| crystal | space group | functional | result |
|---|---|---|---|
| Tb2O2Te | I4/mmm, no. 139 | r2SCAN | ab-plane effective electron mass 1.3 m_e |
| ordered W0.5Mo0.5Te0.5Se1.5 | P-6m2, no. 187 | r2SCAN+rVV10 | band gap pressure coefficient 17.9 meV/GPa; calculated band gap volume deformation potential -0.68 eV; calculated aV (lowest direct gap) -1.87 eV; bulk modulus (K) 38.0 GPa |